Task: estimate the DFT-PBEsol result for Y2CrN in C2/m.
Answer: net magnetic moment 0.80 μB per atom

Q: What does WC give for trigonal AgCuF6 in P312, #149 (+1.2% shear strain between [11-20] and [1-100])?
A: The net magnetic moment is 0.00 μB per atom.

Q: What does rev-vdW-DF2 give for rhombohedral Sr2FeCuO6 in R-3, #148?
A: The net magnetic moment is 0.33 μB per atom.

Q: What does DFT-PBEsol give for Ru2Co2Ni in P2/m (-1% biaxial strain in the (001) plane)?
A: The net magnetic moment is 0.72 μB per atom.